DFT results

r2SCAN+rVV10 run on SbTeSe3 (P2_1/m) finished: mean atomic volume = 31.8 Å^3/atom
r²SCAN run on LaScO2Se (Cmcm) finished: mean atomic volume = 18.1 Å^3/atom